Computed values

| formula | system | method | remark | result |
|---|---|---|---|---|
| β-Si3N4(0001) with 6.0 OH and 6.0 NH per nm² | reaction O-H* + Ru(acac)2(CO)2 → O-Ru(acac)(CO)2* + Hacac (Ru(acac)2(CO)2 = bis(acetylacetonato)dicarbonylruthenium), 1.50 nm² cell | r²SCAN+rVV10 | the slab has a lower form | Ru-O distance of the bond formed in the reaction, in the product geometry 2.00 Å |
| Cu2O(100) with 5.6 bridging OH per nm² (a model of copper's native oxide) | reaction RuO4 → RuO3* + O*, 1.43 nm² cell | r²SCAN+rVV10 | its electronic state is in doubt | Ru-O distance of the bond formed in the reaction, in the product geometry 1.94 Å; O-Cu distance of the bond formed in the reaction, in the product geometry 2.10 Å |
| a-TiO2 with a surface OH coverage of 4.1 per nm² | reaction O-H* + Ru(EtCp)2 → O-Ru(EtCp)* + EtCpH (Ru(EtCp)2 = bis(ethylcyclopentadienyl)ruthenium), slab cell with a surface area of 1.46 nm² | r²SCAN+rVV10 | one patch of a glass that a learned potential made | Ru-O distance of the bond formed in the reaction, in the product geometry 2.05 Å |
| monoclinic HfO2(-111) ALD starting surface with 2.3 terminal hydroxyls and 2.3 bridging hydroxyls (OH) per nm² | reaction Ru(chd)(CO)3 → Ru(chd)(CO)2* + CO (neutral ligand's displacement; chd = 1,3-cyclohexadiene), lateral cell area of 1.31 nm² | r²SCAN+rVV10 | - | Ru–O distance for the bond formed in the reaction, in the product 2.28 Å |
| Ru(0001) surface covered by disordered RuO2 with 3.8 OH/nm² (Ru native-oxide model) | reaction OH* + Hacac → acac* + H2O (Hacac = acetylacetone (enol)), slab cell with a surface area of 1.57 nm² | r²SCAN+rVV10 | one patch of a glass that a learned potential made | Ru-O distance of the bond formed in the reaction, in the product geometry 2.14 Å |
| methylated amorphous SiO2 with 2.8 Si-CH3/nm² and 1.4 OH/nm² (model of SiOCH) | reaction O-H* + Ru(EtCp)(NC4H4) → O-Ru(EtCp)* + pyrrole (Ru(EtCp)(NC4H4) = (ethylcyclopentadienyl)(pyrrolyl)ruthenium), slab cell with a surface area of 1.45 nm² | r²SCAN+rVV10 | one patch of a glass that a learned potential made; the slab may have a lower form | Ru-O distance of the bond formed in the reaction, in the product geometry 1.93 Å |